Computed values

Within PBEsol, orthorhombic Li3HF2 (Immm) is found to have an elastic Debye temperature θ_D of 796.0 K.

Within PBEsol, MgHf2Zr (P4mm) is found to have an elastic Debye temperature θ_D of 253.1 K.

Within PBEsol, tetragonal Ag2ZnSiS4 (I-4) is found to have an elastic Debye temperature θ_D of 266.8 K.

rhombohedral GdAuF6 (R-3) was studied in r2SCAN (remark: doubtful: it relaxed to a cell whose proportions differ from the given one's by over 8%), where its elastic Debye temperature θ_D equals 185.4 K.

orthorhombic V4WFe (Cmmm) was studied in PBEsol, where its elastic Debye temperature θ_D equals 476.6 K.

orthorhombic TaV3Mo4 (Pmmm) was studied in PBEsol, where its elastic Debye temperature θ_D equals 380.2 K.

Within PBEsol, InSc2Hf (P4/mmm) is found to have an elastic Debye temperature θ_D of 301.2 K.

orthorhombic Mo5Ir (Cmmm) was studied in PBEsol, where its elastic Debye temperature θ_D equals 384.6 K.

Within PBEsol, hexagonal BaCdOPo (P63mc) is found to have an elastic Debye temperature θ_D of 172.5 K.

Ga3AlN3P (P3m1) was studied in PBEsol, where its elastic Debye temperature θ_D equals 531.9 K.

Within PBEsol, trigonal Hf2TiSnC4 (P3m1) is found to have an elastic Debye temperature θ_D of 333.7 K.

chalcopyrite-type CuPN2 was studied in PBEsol, where its elastic Debye temperature θ_D equals 692.9 K.